DFT results

compound; symmetry; case; theory; mean outward relaxation of the nearest neighbours around the defect [angstrom]; maximum host-atom displacement [angstrom]
Y2SSe2; Immm; S(Se)^0 center, simulation box of 35 atoms; r2SCAN; -0.050; 0.089